DFT results

r²SCAN gives the (101) surface of tetragonal molybdenum germanide Mo5Ge3 (space group I4/mcm) a work function Φ of 4.4 eV.
r²SCAN predicts that the (001) surface of Nd5Ni2Bi (space group I4/mcm) has a surface formation energy of 0.7 J m⁻².
RPBE predicts that the (102) surface of tetragonal In2CdGeAs4 (space group I-4) (remark: relaxed again to a volume 9% larger than its try's) has a ΔE_H (RPBE) of 0.24 eV.
r²SCAN predicts that the (631) surface of tetragonal intermetallic W5Mo4 (space group I4/mmm) has a work function Φ of 4.2 eV.
r²SCAN+rVV10 predicts that Pd2Se (space group Pnma) has a formation energy from the elements of -0.2 eV per atom.
r²SCAN+rVV10, harmonic predicts that tetragonal calcium zinc silicide CaZn2Si2 (space group I4/mmm) has a min ω_opt(Γ) (r2SCAN, < 0 if imaginary) of -32 cm⁻¹, a max. phonon frequency at q = 0 (r2SCAN, without NAC) of 466 cm⁻¹, a lowest wavenumber of the cell-doubling phonons calculated with r2SCAN (negative if imaginary) of 52 cm⁻¹, a largest imaginary phonon frequency (r2SCAN, given as negative, 0 if none) of -32 cm⁻¹ and a maximum phonon frequency (r2SCAN) of 466 cm⁻¹.
HSE gives monoclinic Ca2Ba3Si2N6 (space group C2/c) a calculated minimum direct band gap of 2.77 eV.
r²SCAN predicts that the (321) surface of cubic iridium germanide Ir3Ge7 (space group Im-3m) has a work function Φ of 4.6 eV.
HSE predicts that LiYSiO4 (space group P21/c) has a net spin moment of 0.0 μ_B/atom.
r²SCAN gives Mg2Ag5In (space group Pbam) a net spin moment of 0.0 μ_B/atom.
r²SCAN gives the (101) surface of monoclinic scandium telluride Sc4Te5 (space group C2/m) a work function Φ of 3.9 eV.
r²SCAN+rVV10 gives KSn2Se4 (space group Cm) a donor level depth EC − ED (hydrogenic model) of 71.4 meV, an effective donor Bohr radius aD of 7.9 angstrom and an ε_static (point-charge screening) of 14.5.
r²SCAN+rVV10 gives the (1-10) surface of triclinic In31PdTe16Se32 (space group P1) a surface formation energy of 0.5 J m⁻².
r²SCAN gives orthorhombic titanium niobium carbide TiNb3C4 (space group Cmmm) (remark: 100% if the elements aren't told apart) a percentage area of the main crystallographic form in the equilibrium habit of 66 %.
r²SCAN gives orthorhombic calcium gallium silicide Ca3Ga3Si2 (space group Cmcm) an average energy of a set of vacancies of 1.03 eV.
HSE predicts that melilite-type Be2Dy2GeO7 (remark: 4f levels left out) has a calculated band-gap energy of 6.3 eV.
r²SCAN+rVV10 gives monoclinic iron tantalum telluride FeTaTe2 (space group P21/c) a volume per atom of 24 A^3/atom.
r²SCAN+rVV10 predicts that monoclinic tin iridium oxide SnIr2O6 (space group C2/m) has a volume per atom of 11 A^3/atom.
r²SCAN+rVV10 gives monoclinic Ba3Ge2Se7 (space group P21/c) a formation energy from the elements of -1.4 eV per atom.
band alignment (HSE06, as a correction to r²SCAN+rVV10) predicts that the (110) surface of cubic TiSrO3 has a CBM energy above the H⁺/H₂ level at pH 7 (HSE06) of 0.25 eV, a band-edge overpotential for oxygen evolution χ(O₂) at pH 7 (HSE06) of 1.87 eV and a HSE06 limiting driving force for water splitting at pH 7 on the most stable surface of 0.25 eV.
r²SCAN predicts that orthorhombic platinum hafnium sulfide Pt31HfS32 (space group Imm2) has a formation energy from the elements of -0.6 eV per atom.
the study of a defect (r²SCAN, against HSE06's band edges) gives interstitial H in Y3Ga5O12 (space group Ia-3d) an E_form (mid-gap Fermi level, growth conditions favoring the defect) of 0.61 eV.
r²SCAN predicts that the (001) surface of tetragonal intermetallic ScRuAl (space group P4/nmm) has a surface formation energy of 0.8 J m⁻².
r²SCAN predicts that ZnSc8In4O18 (space group P-3) (no spin) has a ρ of 5.09 g/cm^3 and a cohesive energy Ec of 5.93 eV per atom.